Simulation summary

Formula & Symmetry & Case & Functional & Result \\
\hline
BaAl2TiO6 & I-42m & - & RPBE & calculated lowest direct bandgap 1.822 eV \\
In2Al3P3As2 & R3m & +2.4% biaxial strain parallel to (0001), zero out-of-plane strain & SCAN & harmonic mean of the directional hole effective masses 0.249 m_0 \\
Fe2RuPd & P4/mmm & using the Fe2CoPd cell parameters & GGA-PBE & calculated bandgap energy 0.0 eV \\
CsCl-type HfPt & - & - & r²SCAN & calculated bandgap energy 0.0 eV \\
AsAl2BN4 & Cm & under 4 GPa & GGA-PBEsol & conduction-band effective mass 1.04 m_0 \\
Sc2InGaO6 & R3 & - & revTPSS & calculated bandgap energy 3.4 eV \\
Ba2MnSeO6 & R-3m & - & PBE+U & volume 14 Å³/atom \\
Li6S2HI & C2 & - & GGA-PBEsol & volume 18 Å³/atom \\
Bi3TiAl2O9 & P4/mmm & under 12 GPa & LDA & density of states within about 0.4 eV of the Fermi energy 0.181 states/eV per atom \\
HfTiSn3S5Se5 & P3m1 & -1.5% biaxial strain in the (0001) plane & PBE+D3(BJ) & E_strained − E_unstrained 4.878 meV atom⁻¹; direction-averaged in-plane stress σip (positive for tension) -2.225 GPa \\
MgCoO2 & Cm & - & GGA-PBE & mass density 3.976 g/cm³; average nearest-neighbor distance ⟨dNN⟩ 1.979 angstrom; lattice parameter a 11.82 angstrom; unit-cell edge length b 3.282 angstrom; c-axis length 7.659 angstrom; angle between the a and c axes of the conventional cell 103.7 ° \\
Li2Ti7V2O19 & C2/m & - & PBE+U & ΔHf -3.2 eV/atom \\